{"formula": "Si(001)-(2×1) surface terminated with hydrogen except at the reaction site", "case": "band of the Si-H stretch of SiH bonded to Ge and two Si (one mode per cell) at the reacting site after the step SiH4(g) → SiH3* + H* (at the two atoms of one dimer (bare Si and bare Ge)), 2.4 nm² cell", "xc": "rev-vdW-DF2", "remark": "not checked against measurements; the product may have lower forms", "infrared intensity (per cell, field normal to the surface) [km/mol]": 13}
{"formula": "NiSi", "sg": "Pnma, no. 62", "case": "freestanding 0.77 nm (100) film, 12 atomic layers, both faces Si-terminated and cut 0.87 Å above the next Ni layer, with 5.4 F atoms/nm² adsorbed in an ordered layer on the top face, 300 K, current along [001]", "xc": "PBEsol on rescaled r²SCAN geometries", "remark": "not checked against measurements", "ballistic conductance per width (Fermi level shifted by -0.2 eV) [G₀/nm]": 4.51, "ballistic conductance per width (Fermi level shifted by -0.1 eV) [G₀/nm]": 4.32, "ballistic conductance per width (Fermi level shifted by +0.1 eV) [G₀/nm]": 4.58, "ballistic conductance per width (Fermi level shifted by +0.2 eV) [G₀/nm]": 3.73}
{"formula": "CuAu-ordered Ga₀.₅Al₀.₅As", "sg": "P4̄m2, no. 115", "case": "Mn_Ga, an ordered alloy, with the pure elements as reservoirs", "xc": "DFT-HSE06", "remark": "a hybrid suits this metal reservoir poorly; not checked against measurements", "formation energy with Fermi level in mid gap [eV]": -0.06, "most stable charge with Fermi level in mid gap [e]": -1, "formation energy with Fermi level at valence band top (charge 0) [eV]": 0.58, "formation energy with Fermi level at valence band top (charge -1) [eV]": 0.87}
{"formula": "ZnGaInO₄", "sg": "P2/m, no. 10", "case": "(Fᵢ + Hᵢ) complex, with its cations ordered, net spin 2 μB at charge +2 and 1 μB at charge +1", "xc": "HISS", "remark": "the same atoms are lower as another defect; this method missed its lab check", "transition level above valence band (+2/+1) [eV]": 0.55, "transition level below conduction band (+2/+1) [eV]": 3.50}
{"formula": "Si2ON2", "sg": "Cmc21", "case": "Gd on Si's site, with the pure elements as reservoirs", "xc": "rev-vdW-DF2 with HSE06 band edges", "remark": "not converged with the cell's size; the guest's 4f shell is frozen; not checked against measurements", "formation energy with Fermi level in mid gap [eV]": 1.58, "most stable charge with Fermi level in mid gap [e]": -1}
{"formula": "gas-phase dissociative electron attachment e⁻ + HfMeF → HfMe + F⁻", "xc": "B2GP-PLYP-D3(BJ)//ωB97X-D3(BJ)", "remark": "not checked against measurements; the spin-orbit correction may lower a closed shell slightly too much", "thermochemical threshold energy at 0 K [eV]": 3.49}
{"formula": "the fourth intermediate in the aqueous cleavage of the Hf-N bond of Hf(NH2)3-NHHf(NH2)3 (a cluster model of a nitrogen-rich nitride of Hf) by H3PO4", "case": "3 further explicit waters, etchant at 1 mol/L, a path on which the metal first binds the new group; at this point: with the bond whole and a new group other than water on the metal", "xc": "ωB97M-V/SMD//B3LYP-D4", "Hf-N Wiberg bond order (bond to the leaving group)": 0.41, "intrinsic atomic orbital charge on the central Hf [e]": 1.58, "intrinsic atomic orbital charge on the leaving N [e]": -0.95}
{"formula": "tetragonal polymorph of Hf₀.₅Zr₀.₅O₂ (P42/nmc)", "case": "clamped to the polar phase's (001) plane at 0% biaxial strain, in its own lowest orientation, one quasi-random Hf16Zr16O64 cell", "xc": "HSE06 on r²SCAN+rVV10 geometries", "remark": "the same calculation in r2SCAN+rVV10 missed its lab check", "energy relative to the polar Pca21 film [meV per formula unit]": 58.5}
{"formula": "clean RuAl(110) slab", "case": "C atom (in CH3; bonded to 3 H, and to 2 Ru of the surface) of reacted SiHMe3 (split into C2H6Si (on Ru), H (on Ru) and CH3 (on Ru)), coverage 1.00 per nm²", "xc": "r²SCAN ΔSCF on r²SCAN+rVV10 geometries", "remark": "its lab check passed, but had no case like this; other products may be lower", "core-level C 1s binding energy (from the Fermi level, calibrated to one measured line) [eV]": 283.74}
{"formula": "an O vacancy near the interface of amorphous Al2O3 on amorphous InGa3Zn2O8", "case": "5.2 Å into the amorphous Al2O3 from interface 1, total charge +1, reaction: H in the O vacancy → the vacancy + H on a nearby anion", "xc": "DFT-HSE06", "remark": "one path at one site in one model; not checked against measurements", "forward barrier [eV]": 2.43, "reverse barrier [eV]": 0.12, "reaction energy (final less initial state) [eV]": 2.31}
{"formula": "bare Ru(0001)", "case": "reaction Hf(OtBu)4 → C16H35HfO4* + H* (by C-H scission; Hf(OtBu)4 = tetrakis(tert-butoxo)hafnium) at a full inhibitor layer of trimethoxy(propyl)silane (bound by Si(nPr)(OMe)3 → SiC6H15O3* + ½ H2; 1.9 per nm²), 1.57 nm² cell, gas at 10 Pa", "xc": "transition-state theory on rev-vdW-DF2//r²SCAN+rVV10", "remark": "not checked against measurements; an unconfirmed saddle; assumes that the H is carried off; the inhibitors move aside, over an unknown barrier; with estimated vibrations", "log10 of the net rate per site in s⁻¹, ignoring competing reactions (150 °C)": -12.3, "log10 of the net rate per site in s⁻¹, ignoring competing reactions (250 °C)": -11.0, "log10 of the net rate per site in s⁻¹, ignoring competing reactions (350 °C)": -10.1}
{"formula": "GaN (wurtzite), Sc content 33.3% of all cation sites, adjacent basal planes filled in turn by Sc", "case": "stress-free, Ga32Sc16N48 cell", "xc": "DFT-r2SCAN", "remark": "the same calculation in r2SCAN+rVV10 missed its lab check", "optical permittivity perpendicular to c": 5.83, "optical permittivity along c": 5.80}
{"formula": "vacuum-separated Hf₀.₅Zr₀.₅O₂ (100) slab containing 2 cation planes and constructed from the non-centrosymmetric orthorhombic structure (space group Pca2_1)", "case": "polar axis c, Hf and Zr in alternate planes, with 2 H2O taken up on each face per 26 Å² cell", "xc": "HSE06 on r²SCAN+rVV10 geometries", "remark": "not checked against measurements; sensitive to the arrangement of H; the k-mesh can miss a band edge", "electron affinity (from the bulk band edge, polarization's positive face) [eV]": 1.14, "electron affinity (from the bulk band edge, polarization's negative face) [eV]": 1.30}
{"formula": "La-doped HfO₂/SiO₂ bilayer on the Si(001) substrate", "case": "O atom (bonded to 2 Si at 1.62 to 1.64 Å with an angle of 141°; 3.0 Å into the amorphous SiO2 from the Si/SiO2 interface at the channel's lower face) in a stack", "xc": "HSE06 ΔSCF", "remark": "atoms' shifts narrowly missed their lab check; one small model of the interface", "core-level O 1s binding-energy shift (relative to the mean line inside the amorphous SiO2 on the channel's upper face) [eV]": -0.05}
{"formula": "the gas-phase dissociative electron attachment e⁻ + HfF4(NH3) → HfF4⁻ + NH3", "xc": "B2GP-PLYP-D3(BJ)//ωB97X-D3(BJ)", "remark": "not checked against measurements", "thermochemical threshold energy at 0 K [eV]": 0.65}
{"formula": "H₂O₂(ads) on freestanding ML-MoS₂", "case": "coverage 0.72 per nm², intact", "xc": "RPBE-D3//r²SCAN+rVV10", "remark": "not checked against measurements", "adsorption energy (negative if bound) [eV]": -0.20}